r2SCAN+U gives ScTi3O6 in P21/m a mean atomic volume of 10.6 A^3/atom.
HSE06 with spin-orbit coupling gives Au2CaSrAs2 in P-3m1, No. 164 a SOC-included electronic gap at the HSE06 level of 0.00 eV and an E_inv (HSE06, negative for inverted bands) of -0.67 eV.
DFT-r2SCAN gives BaCrO3 in P4/mbm a mean atomic volume of 12.1 A^3/atom.
r2SCAN+rVV10 gives MoIrO5 in P-1, No. 2 a maximum local magnetic moment of 0.40 μB, a magnetization of 0.15 T, an absolute spin polarisation at the Fermi level of 68 % and an E(lowest non-FM order) − E(FM) of 7 meV per magnetic atom.
DFT-HSE06 predicts that Fe4ZrO8 in C2 has a computed smallest direct gap of 3.28 eV.
r2SCAN+rVV10 gives Sc2MnAlBi in Pmc21 a density ρ of 6.00 g cm⁻³, a decomposition energy ΔEd (compound minus competing phases) of 322 meV atom⁻¹, an atomization energy per atom of 3.91 eV/atom and a DOS at the Fermi level of 0.67 per eV per atom.
DFT-r2SCAN predicts that ZrScMgN3 in R3m, No. 160 has a computed band gap of 1.82 eV.
DFT-r2SCAN gives GaTaHf3Si in C2, No. 5 a net spin moment of 0.00 μB per atom.
DFT-r2SCAN gives MgInSiN3 in Cc a formation energy from the elements of -0.92 eV/atom.
vdW-DF-cx predicts that GeTe in R3m, No. 160 has a density ρ of 5.87 g cm⁻³, a decomposition energy ΔEd (compound minus competing phases) of 80 meV atom⁻¹ and a DOS at the Fermi level of 0.11 per eV per atom. In experiments on GeTe (rhombohedral, low-temperature, R3m), the density is 6.2 g/cm³ (experimental density).
r2SCAN+U gives WMnSrO6 in Pna2_1, No. 33 a formation energy from the elements of -2.44 eV/atom.
DFT-r2SCAN predicts that Fe3RhAl4 in I4/mmm has a formation energy from the elements of -0.42 eV/atom.
DFT-r2SCAN predicts that Pd3Se4 in Fd-3m, No. 227 has a modulus of rigidity of 16 GPa and an elastic modulus (E) of 46 GPa.
DFT-PBEsol predicts that Mo3C2H in P6_3/mmc, No. 194 has a K0 of 333 GPa.
r2SCAN+U+rVV10 gives Mn2CoBiO6 in P2_1/c, No. 14 a computed band gap of 1.05 eV.
DFT-r2SCAN gives the Mo4NH2(111) surface in Pbam, No. 55 a surface formation energy of 2.21 J m⁻².
r2SCAN with spin-orbit coupling predicts that Sn3Sb2Te6 in R-3m, No. 166 has a signed inversion gap at the r2SCAN level (positive if normal, negative if inverted) of -0.46 eV.
DFT-r2SCAN gives Al2Sr2O5 in P2_1/c, No. 14 a density ρ of 4.18 g cm⁻³, a decomposition energy ΔEd (compound minus competing phases) of 22 meV atom⁻¹ and an atomization energy per atom of 6.02 eV/atom.
DFT-r2SCAN gives Ta3AlN6 in I4_1/amd, No. 141 a mean atomic volume of 12.2 A^3/atom.
r2SCAN+rVV10 gives freboldite (CoSe) a formation energy from the elements of -0.24 eV/atom. Experimentally, CoSe (P63/mmc) has a formation enthalpy of -14.6 kcal/mol (298 K).
DFT-r2SCAN gives Mn4OsIr2Ga in I4/mmm a computed band gap of 0.00 eV.
DFT-HSE06 predicts that Ir2ScFe3O9 in P6_3/mcm, No. 193 has a computed smallest direct gap of 1.78 eV.
DFT-r2SCAN gives CuPd2F6 in P21/c a density ρ of 5.49 g cm⁻³, a decomposition energy ΔEd (compound minus competing phases) of 10 meV atom⁻¹ and an atomization energy per atom of 3.47 eV/atom.
r2SCAN+rVV10 gives the Th2COTe(01-12) surface in P3m1, No. 156 a surface formation energy of 1.09 J m⁻².
DFT-r2SCAN predicts that Ba3Sb2 in Pnma, No. 62 has a r2SCAN-calculated ε_inf of 9.00.
DFT-r2SCAN predicts that Pd6FeTm in Fm-3m, No. 225 has a K0 of 163 GPa.
DFT-r2SCAN predicts that Zn3TeS2 in Cc has a net spin moment of 0.00 μB per atom.
DFT-r2SCAN predicts that Pd3Mn2Mg in P2/m, No. 10 has a density ρ of 8.34 g cm⁻³, a decomposition energy ΔEd (compound minus competing phases) of 20 meV atom⁻¹, an atomization energy per atom of 3.99 eV/atom and a DOS at the Fermi level of 0.19 per eV per atom.
DFT-r2SCAN gives BaSr3Ti2Tc2O12 in P4/mmm a K0 of 188 GPa.
DFT-r2SCAN gives MoWTa3 in C2/m, No. 12 a formation energy from the elements of -0.14 eV/atom.
DFT-r2SCAN predicts that BaCu3NbO5 in P-1 has a density ρ of 5.97 g cm⁻³, a decomposition energy ΔEd (compound minus competing phases) of 137 meV atom⁻¹ and an atomization energy per atom of 5.28 eV/atom.
DD-RSH-CAM with spin-orbit coupling gives HgZn2Te3 in Cc a computed band gap of 1.49 eV.